DFT results

| Crystal | Functional | Remark | Thermodynamic energy threshold E_thr at 0 K [eV] |
|---|---|---|---|
| electron-impact polar dissociation of SnI gas to I⁻ + Sn⁺ | B2GP-PLYP-D3(BJ)//ωB97X-D3(BJ) | not checked against measurements | 6.97 |
| electron-induced dipolar dissociation of gaseous SnHF2 into F⁻ and SnHF⁺ | B2GP-PLYP-D3(BJ)//ωB97X-D3(BJ) | not checked against measurements | 9.43 |
| the gas-phase dissociative ionization e⁻ + MnBr(CO)5 → Mn(CO)5⁺ + Br + 2 e⁻ | ωB97M-V//ωB97X-D3(BJ) | not checked against measurements; far from the other functionals | 9.95 |
| gas-phase DEA channel As(SH)2 + e⁻ → As(SH)⁻ + SH | r2SCAN-D4//ωB97X-D3(BJ) | not checked against measurements | 1.27 |
| the gas-phase dissociative electron attachment e⁻ + GaEt → Ga⁻ + C2H5 | CCSD(T)//ωB97X-D3(BJ) | not checked against measurements; an atom's spin-orbit lowering may be too small | 2.18 |
| gas-phase dissociative electron attachment e⁻ + SiMe3(nBu) → SiMe2(nBu) + CH3⁻ | ωB97M-V//ωB97X-D3(BJ) | not checked against measurements | 3.99 |
| gas-phase dissociative ionization e⁻ + SiMe3(iPr) → SiMe2(iPr) + CH3⁺ + 2 e⁻ | ωB97M-V//ωB97X-D3(BJ) | not checked against measurements | 13.77 |
| gas-phase dissociative electron attachment e⁻ + ZnH(NEtMe) → ZnH⁻ + NEtMe | CCSD(T)//ωB97X-D3(BJ) | not checked against measurements | 2.41 |